DFT results

compound & case & theory & remark & lower bound on log10(r$_{uptake}$ on Cu(111) / r$_{uptake}$ on SiO$_{2}$) at 150 °C & lower bound on log10(r$_{uptake}$ on Cu(111) / r$_{uptake}$ on SiO$_{2}$) at 250 °C & lower bound on log10(r$_{uptake}$ on Cu(111) / r$_{uptake}$ on SiO$_{2}$) at 350 °C & upper bound on log10 of the uptake-rate ratio, Cu(111) to SiO$_{2}$, at 150 °C & upper bound on log10 of the uptake-rate ratio, Cu(111) to SiO$_{2}$, at 250 °C & upper bound on log10 of the uptake-rate ratio, Cu(111) to SiO$_{2}$, at 350 °C \\
\hline
bare copper(111) versus amorphous SiO$_{2}$, OH coverage 4.1 nm⁻² & initial uptake of dichlorobis(cyclopentadienyl)hafnium after the inhibitor aniline (100 Pa; a full layer wherever it stays), precursor partial pressure 10 Pa & transition-state theory on optB88-vdW//r2SCAN+rVV10 (no better than guessing on published processes) & r2SCAN+rVV10 missed its lab check on sticking probabilities; first steps on ideal surfaces, not a film's selectivity; one patch of a glass that a learned potential made; the limits are for a further step that takes 1 s or no time; the reference surface relaxed to a lower form; the slab has a lower form; this approach missed its lab check on selectivity; uptake on Cu(111) may be too low; uptake on SiO2 may be too low & -9.2 & -8.5 & -7.0 & -0.9 & -0.4 & 0.0 \\